Simulation summary

Task: estimate the PET-OMat-S (machine-learned potential) result for ordered NaTa0.5Nb0.5O3 [R3] (+1.5% (0001) biaxial strain).
Answer: lowest ω_opt(Γ) (< 0 if imaginary) 132.4 cm-1

Q: What does PBEsol give for WO3 [P4/nmm] (+1% uniaxial strain along [110])?
A: The lowest ω_opt(Γ) (< 0 if imaginary) is -239.9 cm-1.

Q: What does WC give for CuSbOSe [R3m]?
A: The lowest ω_opt(Γ) (< 0 if imaginary) is 41.58 cm-1.

Q: What does EAM (force field) give for CuAl5 [Pmmn]?
A: The lowest ω_opt(Γ) (< 0 if imaginary) is 51.67 cm-1.

Q: What does PET-OMat-S (machine-learned potential) give for MnFePt6 [P4/mmm]?
A: The lowest ω_opt(Γ) (< 0 if imaginary) is 75.82 cm-1.

Task: estimate the PET-MAD-S 1.6 (machine-learned potential) result for ZnSiN2 [P-6m2].
Answer: lowest ω_opt(Γ) (< 0 if imaginary) -184.8 cm-1

Task: estimate the PBEsol result for chalcopyrite NaPN2 [I-42d] (-1.6% (001) biaxial strain).
Answer: lowest ω_opt(Γ) (< 0 if imaginary) 154.8 cm-1, ε∞ (isotropic average) 4.021, polarization-averaged long-wavelength refractive index 2.005 and birefringence (ne − no) 0.010

Q: What does PBE give for gamma-TiCu (pressure: 6 GPa)?
A: The lowest ω_opt(Γ) (< 0 if imaginary) is 186.0 cm-1.